Calculated properties

When an Al atom (in CH3Al; bonded to C, and to 3 O of the surface) of the adsorbed product of the step O-H* + O-AlMe2* → (O)2AlMe* + CH4 (earlier: AlMe3 monomer binds at O-H and loses Me as CH4) on hydroxylated alpha-phase Al2O3 (0001) with 15.3 × 10¹⁴ bridging OH groups per cm² (coverage 0.73 per nm²) is calculated with PBEsol ΔSCF on r2SCAN+rVV10 geometries (remark: its lab check passed, but had no case like this; its calibration, in a metal, may not carry over; the product may have lower forms), the core-level Al 2p3/2 binding energy (from the vacuum level of the adsorbate-free surface, calibrated to one measured line) is 77.27 eV. We ran PBEsol ΔSCF on r2SCAN+rVV10 geometries on a surface Al atom (bonded to 6 Ru and 3 Al, and to Cl of the adsorbate; level with the adsorbate-free surface's top heavy atom; one of 3 alike) beside reacted SiMeCl3 (split into CH3Si (on Al and Ru) and 3 × Cl (on Al and Ru)) on bare RuAl(110) (coverage 1.00 per nm²) (remark: its lab check passed, but had no case like this; its calibration, in a metal, may not carry over; other products may be lower) and found that its core-level Al 2p3/2 binding energy (from the Fermi level, calibrated to one measured line) is 72.28 eV. When a surface Al atom (bonded to 8 Ni and 5 Al, and to C of the adsorbate; 2.0 Å below the adsorbate-free surface's top heavy atom) beside reacted CF (split into C (on Al and Ni) and F (on Al)) on bare NiAl (110) substrate (coverage 1.08 per nm²) is calculated with r2SCAN ΔSCF on r2SCAN+rVV10 geometries (remark: its lab check passed, but had no case like this; its calibration, in a metal, may not carry over; other products may be lower), the core-level Al 2p3/2 binding energy (from the Fermi level, calibrated to one measured line) is 72.63 eV. We ran PBEsol ΔSCF on r2SCAN+rVV10 geometries on an Al atom (in C3H8AlO2; bonded to 2 O, and to 2 O of the surface) of the adsorbed product of the step O-AlMe(OiPr)* + H2O → O-Al(OH)(OiPr)* + CH4 (earlier: AlMe2(OiPr) monomer binds at O-H and loses Me as CH4) on amorphous InGaZnO4 with 6.9 OH groups/nm² (coverage 0.86 per nm²) (remark: its lab check passed, but had no case like this; one small patch, and a learned potential made the glass; the surface is metastable, as it has a lower form; its calibration, in a metal, may not carry over; the product may have lower forms) and found that its core-level Al 2p3/2 binding energy (from the vacuum level of the adsorbate-free surface, calibrated to one measured line) is 78.43 eV. We ran HSE06 ΔSCF on r2SCAN+rVV10 geometries on a surface Al atom (bonded to 3 N and F; 1.9 Å below the adsorbate-free surface's top heavy atom; one of 2 alike) beside reacted SiCl4 (split into Cl3Si (on F) and Cl (on Al)) on AlN(0001), with three F for every four top Al atoms (coverage 1.00 per nm²) (remark: its lab check passed, but had no case like this; the slab has an unscreened polarization field; the slab's own field lowers the top's lines by roughly 0.55 eV against the substrate's; its calibration, in a metal, may not carry over; other products may be lower) and found that its core-level Al 2p3/2 binding energy (from the vacuum level of the adsorbate-free surface, calibrated to one measured line) is 80.84 eV. When an Al atom (in C5H13AlO; bonded to 2 C and O, and to O of the surface) of reacted AlMe2(OiPr) (inserted into a surface Si-O bond) on dehydrated amorphous SiO2 with strained, exposed Si sites and 1.4 free OH/nm² (coverage 0.69 per nm²) is calculated with r2SCAN ΔSCF on r2SCAN+rVV10 geometries (remark: its lab check passed, but had no case like this; one small patch, and a learned potential made the glass; the surface is metastable, as it has a lower form; its calibration, in a metal, may not carry over; other products may be lower), the core-level Al 2p3/2 binding energy (from the vacuum level of the adsorbate-free surface, calibrated to one measured line) is 79.06 eV. When a surface Al atom (bonded to 8 Al, and to Mo of the adsorbate; 0.1 Å above the adsorbate-free surface's top heavy atom) beside the adsorbed product of the step MoCl4* → MoCl3* + Cl* (earlier: MoCl5 dissociates at its bond to Cl) on pristine Al(111) (coverage 0.91 per nm²) is calculated with PBEsol ΔSCF on r2SCAN+rVV10 geometries (remark: its lab check passed, but had no case like this; the product may have lower forms), the core-level Al 2p3/2 binding energy (from the Fermi level, calibrated to one measured line) is 72.33 eV and the core-level Al 2p3/2 binding-energy shift (relative to the substrate's own line) is -0.31 eV. We ran RPBE ΔSCF on r2SCAN+rVV10 geometries on an Al atom (bonded to 3 N) of gaseous tris(diethylamido)aluminium (Al(NEt2)3) (isolated molecule) (remark: its lab check passed, but lacked some of these elements; its calibration, in a metal, may not carry over) and found that its core-level Al 2p3/2 binding energy (from the vacuum level, calibrated to one measured line) is 78.40 eV. We ran RPBE ΔSCF on r2SCAN+rVV10 geometries on an Al atom (bonded to 3 I) of gaseous aluminium triiodide (AlI3) (isolated molecule) (remark: its lab check passed, but lacked some of these elements; its calibration, in a metal, may not carry over) and found that its core-level Al 2p3/2 binding energy (from the vacuum level, calibrated to one measured line) is 81.39 eV. We ran r2SCAN ΔSCF on r2SCAN+rVV10 geometries on an Al atom (in C4H13AlN; bonded to 2 H and N, and to 3 Cu of the surface) of reacted AlH3(NEtMe2) (split into C4H13AlN (on Cu) and H (on Cu)) on bare Cu(111) (coverage 1.14 per nm²) (remark: its lab check passed, but had no case like this; its calibration, in a metal, may not carry over; other products may be lower) and found that its core-level Al 2p3/2 binding energy (from the Fermi level, calibrated to one measured line) is 73.00 eV. When an Al atom (in AlCl2; bonded to 2 Cl, and to 2 F of the surface) of reacted AlCl3 (split into AlCl2F (with F from the slab, on F) and Cl (on Si)) on (2×1)-reconstructed Si(100) surface with each dimer atom capped by one F (coverage 0.85 per nm²) is calculated with PBEsol ΔSCF on r2SCAN+rVV10 geometries (remark: its lab check passed, but had no case like this; its calibration, in a metal, may not carry over; other products may be lower), the core-level Al 2p3/2 binding energy (from the vacuum level of the adsorbate-free surface, calibrated to one measured line) is 81.10 eV. We ran PBEsol ΔSCF on r2SCAN+rVV10 geometries on an Al atom (bonded to 3 C, and to Si and Co of the surface) of intact adsorbed AlEt3 on bare CoSi2(111), ending in a Si-Co-Si trilayer (coverage 0.91 per nm²) (remark: its lab check passed, but had no case like this; its calibration, in a metal, may not carry over; at best metastable, as a reacted form is lower) and found that its core-level Al 2p3/2 binding energy (from the Fermi level, calibrated to one measured line) is 72.51 eV.